Calculated properties

- α-nickel sulphide (P6_3/mmc, hexagonal), -1% uniaxial strain along [1-100]: PBEsol mean transverse strain 0.419 %
- intermetallic Mg2Cu3Ag (R-3m, rhombohedral): LDA lattice constant a 4.876 Å, lattice constant c 12.71 Å, density 6.611 g/cm³, mean distance to the nearest neighbour 2.601 Å